First-principles data

With PET-OMat-S (machine-learned potential), we obtain for Ta3NbPt4Si4 (Pm) a formation energy from the elements of -0.76 eV per atom.
Calculations on a Pt dopant on an Au site (PtAu) (site 3 of 4) in Pd₃Au₇ (No. 12) (x_Pt = 2.86%) with PBEsol yield an average DOS within approximately ±0.4 eV of the Fermi level of 0.461 states/eV per atom.
With BLYP, we obtain for the (10-11) surface of Sr₂P (No. 166) (slab thickness = 11.2 Å) (remark: doubtful: it includes the strain energy of another functional's geometry) a γ_surf of 0.35 J/m^2.
With MACE-MPA-0 (machine-learned potential), we obtain for La₆CSb₂ (No. 225) a polycrystalline longitudinal sound velocity of 2.928 km/s, a speed of sound (shear waves, polycrystal) of 1.421 km/s and an elastic Debye temperature θ_D of 155.9 K.
With HSE06+D3, we obtain for a 2D sheet of InGa₅Se₂S₄ (No. 8) (N = 2 layers) (remark: doubtful) an ionization energy of 6.49 eV.
Calculations on Sn₃Ge₂Si (No. 119) with PBEsol+D3 (remark: doubtful: it includes the strain energy of another functional's geometry) yield a formation energy from the elements of 0.07 eV per atom.
Calculations on the (100) surface of Ti₃Ru₄Al (No. 139) (slab thickness = 4.3 Å) with r²SCAN yield a ⟨d_NN⟩ of 2.478 angstrom, a separation of the film's two opposite outermost atomic planes of 2.158 angstrom and a minimum interatomic distance of 2.451 angstrom.
With HSE06, we obtain for the (100) surface of YInSe₃ (No. 11) (slab thickness = 13.9 Å) an electron affinity (EA) of 3.60 eV.
Calculations on an As dopant on a Bi site (AsBi) in MgBi₂O₆ (No. 136) (substituted fraction x = 1/8) with r²SCAN yield a lattice constant a of 4.799 angstrom, a cell parameter along the c axis of 9.614 angstrom, a doped-site bond distance d_avg, averaged over the 6 nearest neighbours of 1.884 angstrom and a ΔV_atom/V_atom of -3.257 %.
Calculations on a neutral missing Pd atom (VPd) (6-fold site) in Pd₇ZnAs₂Te₂ (No. 139) (24 atoms/cell) with HSE12 yield an average DOS within approximately ±0.4 eV of the Fermi level of 0.350 states/eV per atom.
Calculations on a neutral Al self-interstitial (Alᵢ) in TlMnAlF₆ (No. 149) (27 atoms/cell) with PBE0-1/3 (remark: doubtful) yield a calculated widest band gap in the vicinity of the Fermi level of 2.776 eV.
With PBEsol, we obtain for the (11-20) surface of SrMgCu₂Ga₂ (No. 164) (slab thickness = 4.3 Å) an E_vac − E_F of 3.74 eV.
Calculations on a neutral C vacancy (site 2 of 3) in Zr6C5O (C2/m) (36-atom cell) with PBEsol yield an average DOS within approximately ±0.4 eV of the Fermi level of 0.233 states/eV per atom.
Calculations on the (100) surface of MgLaIrSi₂ (No. 119) (slab thickness = 6.2 Å) with HSE06 yield an average DOS within approximately ±0.2 eV of the Fermi level of 0.364 states/eV per atom.
Calculations on Co₅WSi₄ (No. 123) with BEEF-vdW yield a calculated E_gap of 0.00 eV.
With SevenNet-0 (machine-learned potential), we obtain for InTeS (No. 63) (remark: doubtful: it relaxed to a cell whose proportions differ from the given one's by over 8%) a min. optical phonon freq. at Γ (imag. as negative) of -43.48 cm-1.